{"compound": "α-cristobalite SiO2(101) with a single-silanol density of 4.9 nm⁻²", "system": "band of the C-C stretch of CH2 bonded to C and N (2 modes per cell) at the reacting site after the step O-H* + SiMe3(NC4H8) → O-SiMe2(NC4H8)* + CH4, computational cell 1.6 nm² in area", "method": "rev-vdW-DF2", "remark": "not checked against measurements; the product may have lower forms", "IR intensity per cell with the field normal to the surface [km/mol]": 37}